Computed values

Calculations on CaSO₄ [F4̄3m] (uniaxial strain ε = -2% along [111]) with DFT-PBE (remark: doubtful) yield a reciprocal of the direction-averaged inverse hole effective mass of 3.883 m_e.